We ran DFT-PBE on the palladium nickel germanide PdNiGe2 (#31) ((001) plane strained biaxially by +1.2%) and found that its longest Pd–X distance (X = first-shell neighbor) is 2.988 angstrom and its (001) out-of-plane strain is -1.364 %.
When the Pd-Ag-Sn compound PdAg5Sn2 (#25) ((100) plane strained biaxially by +1%) is calculated with DFT-PBE, the longest Pd–X distance (X = first-shell neighbor) is 3.063 angstrom and the (100) out-of-plane strain is -0.904 %.
When BaPd2SbBi (#25) ((001) plane strained biaxially by +1.2%) is calculated with DFT-PBE, the longest Pd–X distance (X = first-shell neighbor) is 2.836 angstrom and the (001) out-of-plane strain is -1.346 %.
We ran DFT-PBE on the palladium nickel silicide PdNiSi2 (#11) ((001) plane strained biaxially by +1%) and found that its longest Pd–X distance (X = first-shell neighbor) is 2.868 angstrom and its (001) out-of-plane strain is -1.014 %.
When the Co-Pt-Pd-Zn compound CoPtPdZn (#25) is calculated with DFT-PBE, the longest Pd–X distance (X = first-shell neighbor) is 2.845 angstrom.
When the platinum palladium silicide PtPdSi2 (#26) is calculated with DFT (r2SCAN), the longest Pd–X distance (X = first-shell neighbor) is 2.926 angstrom.
We ran DFT (LDA) on the rubidium palladium telluride Rb2PdTe2 (#71) ((001) plane strained biaxially by -1.5%) and found that its longest Pd–X distance (X = first-shell neighbor) is 2.598 angstrom and its (001) out-of-plane strain is 1.046 %.
We ran DFT (LDA) on the platinum palladium nickel silicide PtPdNi2Si4 (#6) ((010) plane strained biaxially by -1%) and found that its longest Pd–X distance (X = first-shell neighbor) is 2.826 angstrom and its (010) out-of-plane strain is 1.344 %.